Within ωB97X-D3(BJ), the association complex formed by IrCl₃ and Al(C₂H₅)₃ in the gas phase before they exchange ligands to yield Ir(C₂H₅)Cl₂ and Al(C₂H₅)₂Cl (S = 1) is found to have an Al-Cl internuclear distance for the bond formed in going from reactants to products of 2.35 angstrom and a Mayer bond order of the Al–Cl bond formed in the reaction of 0.64.